Simulation summary

NbFe2 (Fd-3m) | DFT-r2SCAN | formation energy from the elements -0.02 eV atom⁻¹ [lab value: NbFe2 (C14, P63/mmc): formation enthalpy -0.212 eV/atom]
Ni8GaAl (R-3m) | DFT-r2SCAN | formation energy from the elements -0.27 eV atom⁻¹